Simulation summary

According to vdW-DF2, AlCl3 adsorbed on bare Ni(111) (coverage 1.20 per nm², intact) (remark: at best metastable, as a reacted form is lower in r2SCAN+rVV10) has a d_min(Al_ads-Ni_surf) of 2.42 Å.

According to rev-vdW-DF2, Al(acac)Cl2 adsorbed on Al/Ni-terminated NiAl(110) (acac: acetylacetonate) has a d_min(Al–Ni), adsorbate Al to surface Ni of 2.34 Å, a shortest Al(adsorbate)–Al(surface) bond length of 3.08 Å, a d_min(O–Al), adsorbate O to surface Al of 1.98 Å, a d_min(Cl–Al), adsorbate Cl to surface Al of 2.34 Å, a d_max(C-C) within the adsorbate of 1.50 Å and a maximum Al-O bond length within the adsorbate of 2.06 Å.